DFT results

compound, space group, case, functional, result
GaAl₃Sb₂As₂, Amm2, -, LC-ωPBE, shear modulus (Hill average) 44.88 GPa; Young's modulus (Hill average) 113.0 GPa; highest zone-centre vibration of the computed cell 388.0 cm⁻¹; Poisson's ratio (Hill average) 0.259; Vickers hardness (empirical estimate) 6.777 GPa; longitudinal speed of sound in a polycrystal 5.514 km/s
MnAl₂ intermetallic, Fddd, "(010) surface plane, 7.9 Å thick film", DFT (PBEsol), density of states within about 0.2 eV of the Fermi level 0.614 states/eV per atom; spin polarisation near the Fermi level -64.55 %; largest spin moment on one atom 2.519 μB
rubidium indium bismuth iodide Rb₂InBiI₆, R3, "Br substituting for I (BrI) (site 2 of 2), 1/24 substitution", vdW-DF-C09, calculated widest gap near the Fermi level 1.335 eV; calculated gap between filled and empty levels 1.335 eV
europium mercury tin sulfide EuHgSnS₄, Ama2, "Al substituting for Hg (AlHg), 1/4 substitution", DFT (r2SCAN), density of states within about 0.4 eV of the Fermi level 0.873 states/eV per atom; spin polarisation near the Fermi level 94.26 %; net spin moment of the cell 27 μB; largest spin moment on one atom 6.766 μB